Compound; Symmetry; Case; Functional; Remark; Result
LaPdGa intermetallic; #189; -; optB88-vdW; -; average DOS within approximately ±0.2 eV of the Fermi level 0.662 states/eV per atom
Hf₃Si₂ (hafnium silicide); #127; Ga_{Si}, 1 in 12; SevenNet-0 (machine-learned potential); -; substitution energy E_sub 0.9 eV
tetragonal perovskite PbTiO₃; -; Ag_{Ti}, 1 in 8; DFT (r2SCAN); -; substitution energy E_sub 11.8 eV
Ca₃Pd₂As₄ (calcium palladium arsenide); #12; -; r²SCAN+SOC; -; E_form -1.0 eV atom⁻¹
Ti2Ru; I4/mmm; V substituting for Ti, 1 in 18; DFT (r2SCAN); -; substitution energy E_sub 0.2 eV
PbHfO3; C2/m; (110) surface, 14.9 Å film; BEEF-vdW; -; VBM depth below vacuum 5.2 eV
SnPt7Al4; Cm; close pair; DFT (r2SCAN); -; "a 10.97 angstrom; b lattice parameter 7.834 angstrom; length of lattice vector c 10.29 angstrom; d_min(Sn–Sn) 2.983 angstrom"
Mg₃IrCu₂ intermetallic; #164; neutral Vac_{Mg} (next to 7 Cu, 1 Ir and 6 Mg), 48-atom cell, from the pure elements; mBEEF; doubtful: it includes the strain energy of another functional's geometry; formation enthalpy 1.6 eV